DFT results

## wurtzite ZnSe [P63mc], +3% biaxial strain in the (0001) plane
PBEsol results
strain normal to the (0001) plane: -1.802 %

## CdZnSn2O6 [R3], under biaxial strain of -1.6% in the (0001) plane
PET-OMAD-S (machine-learned potential) results
energy relative to the unstrained cell: 6.216 meV/atom
mean in-plane stress, positive in tension: -5.191 GPa

## HfZr2NbS8 [Pmm2]
AM05 results
remark: doubtful: it includes the strain energy of another functional's geometry
formation energy: -1.1 eV/atom

## EuAg3Hg2 [Cmmm]
PBEsol results
net magnetic moment: 1.2 μB/atom

## HfZrSi2 [Pmc21], under biaxial strain of +1.6% in the (010) plane
PBE results
volume: 18 Å³/atom

## Na5Cl3Br2 [Immm], with the lattice vectors of Ag5Cl3Br2
PBEsol results
mean electron effective mass: 0.34 m_e

## Sc2Si2O7 [P21/m]
r2SCAN results
lowest optical phonon at the zone centre (negative if imaginary): 148.2 cm⁻¹
mean electronic relative permittivity: 3.480
long-wavelength refractive index (mean over directions): 1.865
observed: Sc2Si2O7 (thortveitite, C2/m): refractive index = 1.809 (single crystal, at 589 nm, greatest principal value)

## Mg10TlAl [C2], with the lattice vectors of Mg10TlIn
PBE results
density of states within about 0.4 eV of the Fermi level: 0.415 states/eV per atom

## cubic NbN, at 7.5 GPa
rev-vdW-DF2 results
mean Fermi velocity: 8.780 10⁵ m/s

## TiIrSi2 [P21/m], +1% biaxial strain in the (001) plane
PET-MAD-S 1.6 (machine-learned potential) results
volume: 14 Å³/atom

## tetragonal BaTiO3 [P4mm], +1.5% biaxial strain in the (100) plane
PBEsol results
lowest optical phonon at the zone centre (negative if imaginary): -191.0 cm⁻¹

## Hf2ZrSiO8 [Pmm2]
LDA results
volume: 10 Å³/atom

## MoSn2S6 [R-3], -1.5% uniaxial strain along [0001]
rev-vdW-DF2 results
calculated band gap: 0.0 eV

## rock-salt YSb [Fm-3m]
PBEsol results
density of states within about 0.2 eV of the Fermi level: 0.149 states/eV per atom
melting point: 2219 K
mean Fermi velocity: 7.474 10⁵ m/s
observed: melting point = 2310 °C (cubic)

## CrWN2 [P-6m2]
revPBE results
remark: doubtful
net magnetic moment: 0.3 μB/atom

## SrSiCO [P3m1]
PBEsol results
formation energy: 0.0 eV/atom